At the rev-vdW-DF2 level, the reaction Rh(CH2CHCH2)3* + O* → Rh(CH2CHCH2)2* + CH2CHCH2O* on Rh(111) precovered with 5.1 O per nm² (1.57 nm² cell) (remark: this method missed its lab check on clean surfaces' barriers; the barrier may be too high, as the path starts above the reactants' lowest state; the barrier may be too low, as DFT didn't follow the whole path; DFT didn't follow the whole path) shows an activation barrier from reactants adsorbed at infinite separation of 2.04 eV.
At the RPBE//rev-vdW-DF2 level, the reaction Cu(hfac)(cod)* + O* → Cu(CF3C(O)CC(CF3)O)(cod)* + OH* on Cu(111) (cod: 1,5-cyclooctadiene, hfac: hexafluoroacetylacetonate) (remark: the barrier may be too low, as DFT didn't follow the whole path) shows an activation barrier from reactants adsorbed at infinite separation of 0.90 eV.
According to r2SCAN+rVV10//rev-vdW-DF2, the reaction Ru(acac)* + O* → Ru* + CH3C(O)2CHC(CH3)O* on Ru(10-11) (acac: acetylacetonate) (remark: the same calculation in rev-vdW-DF2 missed its lab check; close to its periodic image, so may depend on the cell's size; the saddle is only one stage's, and another may be higher; the barrier may be too low, as DFT didn't follow the whole path; DFT didn't follow the whole path; the saddle is mainly another motion than the bond's breaking) has an activation barrier from reactants adsorbed at infinite separation of 2.10 eV.
At the r2SCAN+rVV10//rev-vdW-DF2 level, H2O* + F* -> HF* + OH* on Mo (110) (remark: the same calculation in rev-vdW-DF2 missed its lab check) shows an activation barrier from reactants adsorbed at infinite separation of 0.57 eV.